First-principles data

crystal & symmetry & system & theory & remark & result & observed \\
\hline
B2 YCu & - & La_Y, 6.25% La-doped & DFT (PBEsol) & - & density of states within about 0.4 eV of the Fermi level 0.731 states/eV per atom & - \\
trigonal HfW₅N₆ & #162 & V_W⁰ (site 1 of 3), 36-atom supercell, referenced to the pure elements & DFT (PBE) & - & defect formation energy -0.50 eV & - \\
Fe3MnPtNi & P4mm & (110) surface, 3.6 Å film & DFT (PBEsol) & - & density of states within about 0.2 eV of the Fermi level 1.154 states/eV per atom; spin polarisation near the Fermi level -61.08 %; largest spin moment on one atom 3.587 μB & - \\
Ti2Pt2GeSi & R3m & neutral Si vacancy, 24-atom cell & DFT (r2SCAN) & - & mean outward shift of the defect site's first shell of neighbours 0.074 Å; largest shift of a host atom 0.081 Å & - \\
GeSiO4 & Cmmm & Sb substituting for Si, 1 in 4 & DFT (PBE) & - & lattice constant a 6.347 Å; lattice constant b 6.327 Å; lattice constant c 2.883 Å; mean distance from the doped site to its 6 nearest neighbours 2.051 Å; change in volume per atom 8.828 % & - \\
orthorhombic ordered W₀.₈Mo₀.₂ & #69 & (010) face, 6.8 Å thin film & PET-OMAD-S (machine-learned potential) & - & surface energy 3.44 J/m2 & - \\
ZrSiO4 & I-4m2 & (100) surface, 7.4 Å film & HSE06@PBE & - & computed smallest direct gap 5.349 eV & - \\
rhombohedral ordered Ga₀.₅Al₀.₅As & #160 & Be_Al (site 2 of 2), substitution level 1/8 & DFT (PBE) & - & lattice constant a 4.039 Å; lattice constant c 39.70 Å; mean distance from the doped site to its 4 nearest neighbours 2.318 Å; change in volume per atom -1.756 % & - \\
MoGe2 & Pnma & W substituting for Mo, 25% W & PBEsol+SOC & - & density of states within about 0.4 eV of the Fermi level 0.143 states/eV per atom & - \\
tetragonal HfNi₂Si₂ & #139 & - & DFT (PBEsol) & - & volume 13.3 Å³/atom & - \\
FeB-type titanium monosilicide & - & (100) face, 9.8 Å thin film & DFT (PBE) & - & surface energy 2.32 J/m2 & - \\
face-centered cubic copper & - & (110) face, 8.7 Å thin film & WC & doubtful: it includes the strain energy of another functional's geometry & surface energy 1.88 J/m2 & Cu (Fm-3m): mean surface energy = 1.725 J/m² (crystal-vapour) \\